[r²SCAN] Pt2AuZn3 in P4/mmm: average interband ε₂ between 800 and 2500 nm = 33
[r²SCAN] ZrNi₂Pt in I-4m2: average interband ε₂ between 800 and 2500 nm = 29
[r²SCAN] Sc₆GaS₅ in C2/m: average interband ε₂ between 800 and 2500 nm = 10
[r²SCAN] ordered W₁.₅Mo₁.₅B₂ in Amm2: average interband ε₂ between 800 and 2500 nm = 58
[r²SCAN] TiTa₅Ir₂ in P-4m2: average interband ε₂ between 800 and 2500 nm = 49
[r²SCAN] TiIrGa₅ in P4/mmm: average interband ε₂ between 800 and 2500 nm = 26
[r2SCAN+rVV10] La₃IrS₂ in I4/mmm: average interband ε₂ between 800 and 2500 nm = 8.7
[r²SCAN] Ir2InGa2 in P4/mbm: average interband ε₂ between 800 and 2500 nm = 40
[r²SCAN] YZrP in I4/mmm: average interband ε₂ between 800 and 2500 nm = 31
[r²SCAN] SrZn₂GaGe in Imm2: average interband ε₂ between 800 and 2500 nm = 20
[r²SCAN] MnIrPd₆ in Fm-3m: average interband ε₂ between 800 and 2500 nm = 49
[r²SCAN] NiCu₃ in Pnma: average interband ε₂ between 800 and 2500 nm = 36
[r²SCAN] V₄GaSiC₂ in P-6m2: average interband ε₂ between 800 and 2500 nm = 34
[r²SCAN] Ti₂GaN in R3m: average interband ε₂ between 800 and 2500 nm = 28
[r²SCAN] Ba₂ZnGa₃ in Cm: average interband ε₂ between 800 and 2500 nm = 18
[r²SCAN] CaYZn₁₀ in Pmmm: average interband ε₂ between 800 and 2500 nm = 28
[r²SCAN] CoPdGa₂ in P4/mmm: average interband ε₂ between 800 and 2500 nm = 13
[r²SCAN] SrNiSn₂ in R-3m: average interband ε₂ between 800 and 2500 nm = 15
[r²SCAN] Y₂VMoSi₂C in Cm: average interband ε₂ between 800 and 2500 nm = 26
[r2SCAN+rVV10] Ba2Sb2Te in I4/mmm: average interband ε₂ between 800 and 2500 nm = 6.0
[r²SCAN] Ir2Ga in Cmc21: average interband ε₂ between 800 and 2500 nm = 42
[r²SCAN] Fe₂Ni₉Rh in P4/mmm: average interband ε₂ between 800 and 2500 nm = 39
[r²SCAN] V₄MoRu in P4/mmm: average interband ε₂ between 800 and 2500 nm = 49
[r²SCAN] CaAu8Ga2 in C2/m: average interband ε₂ between 800 and 2500 nm = 53